Calculated properties

- CaMnF6 (calcium manganese fluoride) (C2/m), (100) surface, 7.8 Å thin film: r2SCAN calculated E_gap 3.25 eV
- Cs2PdH2 (Pnnm), (001) surface, 16.3 Å film: HISS+SOC calculated E_gap 2.41 eV